DFT results

Ga₈Te₃Se₃S₂ in Cm, #8, Cd atom occupying a Ga lattice site (CdGa) (site 4 of 8), 1 in 16 by r²SCAN+SOC (remark: doubtful: it includes the strain energy of another functional's geometry) -> substitution energy 0.71 eV
AuNi₄Hf in F-43m, #216, Pd atom occupying a Ni lattice site (PdNi), 1 in 16 by PBEsol -> substitution energy 0.14 eV
Sr2LuBiO6 in R-3, W substituting for Bi, 1 in 4 by PBEsol (remark: doubtful: two programs disagree under PBEsol) -> substitution energy -4.98 eV
Sn₃Si₁₃ in Cm, #8, Co atom occupying a Si lattice site (CoSi) (site 5 of 13), 1 in 26 by MS-PBEl (remark: doubtful: it includes the strain energy of another functional's geometry) -> substitution energy 1.82 eV
RhIrCa₂Ge₄ in Amm2, #38, Bi atom occupying a Ge lattice site (BiGe) (next to 1 Ge, 2 Ir and 1 Rh), 1 in 16 by PBEsol -> substitution energy 0.76 eV
MoP in P3m1, Zr substituting for Mo, 1 in 18 by r2SCAN -> substitution energy -0.81 eV
Zn₄CaGe₃ in P4/mmm, #123, Ga atom occupying a Ge lattice site (GaGe) (5-fold site), 1 in 12 by rMS-RPBEl (remark: doubtful: it includes the strain energy of another functional's geometry) -> substitution energy -0.24 eV
Zn₃S₂Se in P6₃mc, #186, Te atom occupying a S lattice site (TeS) (site 1 of 2), 1 in 16 by optB86b-vdW (remark: doubtful: it includes the strain energy of another functional's geometry) -> substitution energy 1.33 eV
NbMo3S2Se6 in P-6m2, I substituting for Se (site 3 of 3), 1 in 18 by HSE06+D3(BJ) -> substitution energy 1.55 eV
In₆ZrMg in P4/mmm, #123, Cu atom occupying a Mg lattice site (CuMg), 1 in 4 by r²SCAN+D3(BJ)-ATM -> substitution energy 0.85 eV
bcc V, substitutional Ni atom (Ni_V), 1 in 32 by HSE06 -> substitution energy -0.56 eV
AuPd₄La₂Sb₃ in C222, #21, Cu atom occupying a Pd lattice site (CuPd) (site 2 of 3), 1 in 12 by r2SCAN (remark: doubtful: it includes the strain energy of another functional's geometry) -> substitution energy 0.81 eV
CaF2-type NiSi₂, Mn atom occupying a Si lattice site (MnSi), 1 in 16 by GAM -> substitution energy 0.75 eV
Ti4VC2N3 in R3m, S substituting for N (site 3 of 3), 1 in 12 by PBEsol -> substitution energy 1.76 eV
ScY₂Te₂ in P4/mbm, #127, Ti atom occupying an Y lattice site (TiY), 1 in 12 by r2SCAN -> substitution energy 1.72 eV
GeSb2Te4 in R3m, Ti substituting for Ge, 1 in 7 by vdW-DF-cx (remark: doubtful: it includes the strain energy of another functional's geometry) -> substitution energy -0.21 eV